* Pb3Nb2O8 in R-3m, #166: r²SCAN enthalpy of formation -2.15 eV atom⁻¹